DFT results

Al3InN4 in Pm-3m, -3% uniaxial strain along [110]
functional: PBE0@PBE
computed smallest direct gap: 5.401 eV

Mg1 Mo1 O6 Pb2 in Fm-3m, no. 225
functional: MACE-MPA-0 (machine-learned potential)
bulk modulus: 132 GPa

Au1 Pd1 Zn2 in Fm-3m, no. 225
functional: PET-MAD-S 1.6 (machine-learned potential)
volume: 14.7 Å³ per atom

Mg1 O2 Zn1 in Pmn2_1, no. 31
functional: LDA
energy relative to the Pm order: -0.857 meV/atom